First-principles data

Calculations on the neutral Cᵢ defect in CoPtPdNi (I-4m2, No. 119) (supercell size: 32 atoms) with DFT-PBEsol yield a largest displacement magnitude among host-lattice atoms of 0.250 Å.

Calculations on La₂Sc₂Ge₂N (I4/mmm, No. 139) with r²SCAN+SOC yield a density of states within about 0.4 eV of the Fermi energy of 0.625 states/eV per atom.

Calculations on the (10-11) surface of hexagonal Gd2O2S (P-3m1) (11.8 Å film) with DFT-r2SCAN yield an ionisation energy of 2.17 eV.

With DFT-PBEsol, we obtain for the Ta_{Sn} defect in Cd₂SnSiAs₄ (I-4, No. 82) (1-in-4 replacement) a cell spin magnetic moment of 0.926 μB and a maximum local spin moment of 0.494 μB.